## trigonal Ga3InP3Sb (P3m1), (11-20) plane strained biaxially by -0.8%
DFT (LDA) results
average volume per atom: 22.7 A^3/atom

## monoclinic Al2In3Sc3N8 (P2/m)
DFT (r2SCAN) results
average volume per atom: 11.1 A^3/atom